Simulation summary

According to PBEsol, W2MoSi6 [C2/m] (+1.5% uniaxial strain along [100]) has a first-shell Si bond distance (max.) of 2.654 Å and a ⟨ε$_{⊥}$⟩ of -0.248 %. At the PBEsol level, orthorhombic titanium platinum silicide (TiPtSi) [Pnma, orthorhombic] (-1% biaxial strain in the (010) plane) shows a first-shell Si bond distance (max.) of 2.753 Å and a strain perpendicular to the (010) plane of 0.977 %. At the PBE level, monoclinic Ge$_{3}$Si$_{7}$ [Cm, monoclinic] (-1.2% uniaxial strain along [100]) shows a first-shell Si bond distance (max.) of 2.422 Å and a ⟨ε$_{⊥}$⟩ of 0.229 %. At the r2SCAN level, orthorhombic titanium vanadium niobium silicide (TiV$_{2}$NbSi$_{8}$) [Pmm2, orthorhombic] (+2% biaxial strain in the (001) plane) shows a first-shell Si bond distance (max.) of 2.986 Å and a strain perpendicular to the (001) plane of -1.901 %. At the PBE level, monoclinic Sr2PdZnSi6 [#8] (at a pressure of 5 GPa) shows a first-shell Si bond distance (max.) of 2.508 Å and a relative volume change of -5.583 %. At the PBE level, monoclinic SiSn [C2/c, monoclinic] (-1% biaxial strain in the (001) plane) shows a first-shell Si bond distance (max.) of 2.620 Å and a strain perpendicular to the (001) plane of 0.853 %. At the PBEsol level, orthorhombic NbMoTiVSi$_{4}$ [Pmm2, orthorhombic] (+1.2% biaxial strain in the (010) plane) shows a first-shell Si bond distance (max.) of 3.122 Å and a strain perpendicular to the (010) plane of -1.111 %. At the PBEsol level, monoclinic titanium nickel silicide (Ti$_{7}$NiSi$_{8}$) [Cm, monoclinic] (+0.8% biaxial strain in the (100) plane) shows a first-shell Si bond distance (max.) of 2.798 Å and a strain perpendicular to the (100) plane of -0.610 %. According to PBEsol, orthorhombic Ge$_{5}$Si [Imm2, orthorhombic] has a first-shell Si bond distance (max.) of 2.419 Å. At the PBEsol level, orthorhombic hafnium niobium titanium silicide (HfNbTi$_{2}$Si$_{4}$) [Pmmm, orthorhombic] shows a first-shell Si bond distance (max.) of 2.976 Å. According to r2SCAN, Si11C [Pm] (-1% biaxial strain in the (001) plane) has a first-shell Si bond distance (max.) of 2.424 Å and a strain perpendicular to the (001) plane of 0.404 %. At the PBEsol level, C49 zirconium disilicide (+1% biaxial strain in the (001) plane) shows a first-shell Si bond distance (max.) of 2.983 Å and a strain perpendicular to the (001) plane of -0.567 %.